First-principles data

compound; case; method; remark; result
Si etch reaction in which HF2⁻(aq) accompanied by NH4⁺(aq) cleaves the Si-Si bond of the model cluster SiH(OH)2-SiH3; associative reaction path, 1 M etchant as a preformed complex, 3 added explicit waters; ωB97M-V/C-PCM//B3LYP-D4; "this method missed its lab check; the change with temperature is unreliable"; log10 of the Eyring rate constant per bond (s⁻¹) at 80 °C and 1 M preassociated etchant 2.9
oxidation of the Si-Si bond of SiH2F-SiH3 (Si cluster model) by H2O2(aq) with F⁻(aq); stepwise oxidation by 1 molar preassociated etchant with 3 added explicit waters; ωB97M-V/C-PCM//B3LYP-D4; "this method missed its lab check; the change with temperature is unreliable"; log10 of the Eyring rate constant per bond (s⁻¹) at 80 °C and 1 M preassociated etchant 5.2
Si–O bond cleavage in SiF3-OSiH3 (a cluster model of SiO2) by H3PO4 in aqueous solution; 1 M etchant, 2 more waters treated explicitly, associative channel; r2SCAN-D4/SMD//B3LYP-D4; "this method missed its lab check; the change with temperature is unreliable"; "log10 k (Eyring, per bond, k in s⁻¹, 80 °C, 1 M etchant) 4.5; log10 k (Eyring, per bond, k in s⁻¹, 160 °C, 1 M etchant) 4.3"
splitting of the silicon model compound Si(SiH3)F2-SiH3 at the Si-Si bond by the HF2⁻ anion in water; 1 M etchant, 6 more waters treated explicitly, associative channel; PBE0-D3(BJ)/SMD//B3LYP-D4; "this method missed its lab check; the change with temperature is unreliable; rough, as its top isn't a saddle; B3LYP-D4 and ωB97M-V disagree, so the saddle may be misplaced"; log10 k (Eyring, per bond, k in s⁻¹, 80 °C, 1 M etchant) 3.2
aqueous Si-O bond cleavage of Si(OH)3-OAl(OH)3⁻ (Al silicate cluster model) by OH⁻; 1 M etchant, 3 more waters treated explicitly, associative channel; ωB97M-V/C-PCM//B3LYP-D4; "this method missed its lab check; continuum solvation is poor at so high a charge; the metal has fewer neighbors than in many solids, so may react far more easily than its film; the metal may hold too few waters; forms with a further bridge, which can be much lower, were left out"; log10 k (Eyring, per bond, k in s⁻¹, 25 °C, 1 M etchant) 0.6
Si-H bond scission in SiH3-H by OH⁻ with N(CH3)4⁺ in water; associative reaction path, 1 M etchant as a preformed complex, 3 added explicit waters; r2SCAN-D4/SMD//B3LYP-D4; "this method missed its lab check; the change with temperature is unreliable; rough, as its top isn't a saddle"; log10 of the Eyring rate constant per bond (s⁻¹) at 80 °C and 1 M preassociated etchant 5.1
the aqueous cleavage of the Si-O bond of Si(OSiH3)3-OSiH3 (a cluster model of SiO2) by OH⁻ with N(CH3)4⁺; 3 further explicit waters, etchant at 1 mol/L, its parts already together, associative path; LC-ωPBE-D3(BJ)/SMD//B3LYP-D4; "this method missed its lab check; the change with temperature is unreliable"; log10 of the Eyring rate constant per bond (s⁻¹) at 80 °C and 1 M preassociated etchant 3.0
F⁻-induced Zr–N scission under aqueous conditions in the ZrF3-NH2 cluster model of an oxidized zirconium nitride surface; 3 added explicit waters, c(etchant) = 1 mol/L, via initial addition of the new group to the metal; ωB97M-V/C-PCM//B3LYP-D4; "this method missed its lab check; the change with temperature is unreliable; the metal has fewer neighbors than in many solids, so may react far more easily than its film; the metal may hold too few waters; ωB97M-V's barriers on metals are below measured ones"; log10 k (Eyring, per bond, k in s⁻¹, 80 °C, 1 M etchant) 5.7